DFT results

When the polar Pca2₁ phase of ZrO₂ with 3.12 cat.% Ca and compensating vacancies on 1.56% of O sites (no applied stress, random alloy modelled by one Zr₃₁CaO₆₃ SQS, single-domain, axis convention: 1 the longest axis, 3 parallel to P on the fluorite-referenced branch) is calculated with HSE06 (remark: not checked against measurements), the piezoelectric coefficient e33 is -1.19 C/m2, the piezoelectric coefficient e31 is -1.67 C/m2, the piezoelectric coefficient e32 is -1.72 C/m2, the piezoelectric coefficient e15 is -0.28 C/m2 and the piezoelectric coefficient e24 is 0.60 C/m2.

When Ge-doped polar orthorhombic (Pca2_1) ZrO₂ with Ge on 6.25% of the cation sites and uncompensated vacancies on 1.56% of the O sites (no applied stress, random alloy modelled by one Zr₃₀Ge₂O₆₃ SQS, single-domain, axis convention: 1 the longest axis, 3 parallel to P on the fluorite-referenced branch) is calculated with r2SCAN (remark: not checked against measurements), the piezoelectric coefficient e33 is -1.58 C/m2, the piezoelectric coefficient e31 is -1.90 C/m2, the piezoelectric coefficient e32 is -1.84 C/m2, the piezoelectric coefficient e15 is -0.48 C/m2 and the piezoelectric coefficient e24 is 0.81 C/m2.

We ran HSE06 on wurtzite GaN co-doped with Mg (16.7% of cation sites) and Nb (8.33% of cation sites) (unstressed single-domain crystal, disorder represented by a single Ga₃₆Mg₈Nb₄N₄₈ quasirandom cell) (remark: not checked against measurements) and found that its piezoelectric coefficient e33 is 1.02 C/m2, its piezoelectric coefficient e31 is -0.37 C/m2, its piezoelectric coefficient e15 is -0.24 C/m2 and its effective piezoelectric stress coefficient e31,f of a clamped film is -0.70 C/m2.

When o-HfO₂ (Pca2₁, polar) (coherently strained (011) film, +2% biaxial, single ferroelectric domain, 1-axis long, 3-axis parallel to the fluorite-referenced polarization) is calculated with PBEsol (remark: not checked against measurements), the piezoelectric coefficient e33 is -1.60 C/m2, the piezoelectric coefficient e31 is -2.76 C/m2, the piezoelectric coefficient e32 is -1.77 C/m2, the piezoelectric coefficient e15 is -0.53 C/m2 and the piezoelectric coefficient e24 is 0.59 C/m2.

When polar Pca2₁ HfO₂ with cation-site fractions of 6.25% Ca and 6.25% Mo (no applied stress, random alloy modelled by one Hf₂₈Ca₂Mo₂O₆₄ SQS, single-domain, axis convention: 1 the longest axis, 3 parallel to P on the fluorite-referenced branch) is calculated with LDA (remark: not checked against measurements), the piezoelectric coefficient e33 is -1.55 C/m2, the piezoelectric coefficient e31 is -1.59 C/m2, the piezoelectric coefficient e32 is -1.44 C/m2, the piezoelectric coefficient e15 is -0.17 C/m2 and the piezoelectric coefficient e24 is 0.77 C/m2.

We ran PBEsol on the polar Pca2₁ phase of HfO₂ with 3.12 cat.% Mg and compensating vacancies on 1.56% of O sites ((001)-oriented film, ε = -3% (biaxial), one Hf₃₁MgO₆₃ special quasirandom structure, monodomain, x1 along the long cell axis, x3 along P referenced to fluorite) (remark: not checked against measurements) and found that its piezoelectric coefficient e33 is -0.24 C/m2, its piezoelectric coefficient e31 is -0.43 C/m2, its piezoelectric coefficient e32 is -1.51 C/m2, its piezoelectric coefficient e15 is 0.06 C/m2 and its piezoelectric coefficient e24 is 0.88 C/m2.

When Ga,Sc-codoped polar orthorhombic (Pca2_1) ZrO₂ with Ga on 6.25% and Sc on 6.25% of the cation sites and compensating vacancies on 3.12% of the O sites (no applied stress, random alloy modelled by one Zr₂₈Ga₂Sc₂O₆₂ SQS, single-domain, axis convention: 1 the longest axis, 3 parallel to P on the fluorite-referenced branch) is calculated with HSE06 (remark: not checked against measurements; the polar phase is strongly distorted; functionals disagree widely), the piezoelectric coefficient e33 is -0.82 C/m2.

We ran r²SCAN+rVV10 on Nd-substituted wurtzite GaN (8.33% cation-site substitution) (unstressed single-domain crystal, disorder represented by a single Ga₄₄Nd₄N₄₈ quasirandom cell) (remark: not checked against measurements) and found that its piezoelectric coefficient e33 is 0.96 C/m2, its piezoelectric coefficient e31 is -0.48 C/m2, its piezoelectric coefficient e15 is -0.34 C/m2 and its effective piezoelectric stress coefficient e31,f of a clamped film is -0.78 C/m2.

We ran LDA on wurtzite AlN co-doped with Mg (25% of cation sites) and Ta (12.5% of cation sites) ((0001)-oriented film at -3% biaxial strain, single Al₃₀Mg₁₂Ta₆N₄₈ special quasirandom structure, monodomain) (remark: not checked against measurements) and found that its piezoelectric coefficient e33 is 1.45 C/m2, its piezoelectric coefficient e31 is -0.74 C/m2, its piezoelectric coefficient e15 is -0.58 C/m2 and its effective piezoelectric stress coefficient e31,f of a clamped film is -1.31 C/m2.

When hexagonal wurtzite Al₀.₆₇Sc₀.₃₃N with a cation-site Be fraction of 8.33% and an anion-site O fraction of 8.33% (unstressed single-domain crystal, disorder represented by a single Al₂₈Sc₁₆Be₄N₄₄O₄ quasirandom cell) is calculated with PBEsol (remark: not checked against measurements; functionals disagree widely), the piezoelectric coefficient e33 is 2.76 C/m2.

We ran r2SCAN on polar orthorhombic (Pca21) Hf₀.₅Zr₀.₅O₂ with Ge on 6.25% of the cation sites ((111)-oriented film, ε = +1% (biaxial), one Hf₁₅Zr₁₅Ge₂O₆₄ special quasirandom structure, monodomain, x1 along the long cell axis, x3 along P referenced to fluorite) (remark: not checked against measurements) and found that its piezoelectric coefficient e33 is -2.02 C/m2, its piezoelectric coefficient e31 is -3.43 C/m2, its piezoelectric coefficient e32 is -1.97 C/m2, its piezoelectric coefficient e15 is -0.69 C/m2 and its piezoelectric coefficient e24 is 0.69 C/m2.

We ran PBEsol on polar orthorhombic (Pca21) HfO2 with Zr on 75% of the cation sites, with the dopants filling adjacent cation planes in turn, normal to the polar phase's b axis (stress-free, Zr24Hf8O64 cell, single domain, axis 1 the long one and 3 along the polarization as counted from fluorite) (remark: not checked against measurements) and found that its piezoelectric coefficient e33 is -1.51 C/m2, its piezoelectric coefficient e31 is -1.56 C/m2, its piezoelectric coefficient e32 is -1.69 C/m2, its piezoelectric coefficient e15 is -0.25 C/m2 and its piezoelectric coefficient e24 is 0.75 C/m2.